compound  symmetry  theory  enthalpy of mixing ΔH_mix from the P-6m2 end members TaPbSe2 and TaPbS2 [meV atom⁻¹]
Ta3Pb3SeS5  P31m, trigonal  DFT (LDA)  1.261
TaPbSeS  P31m, trigonal  DFT-PBE  -0.833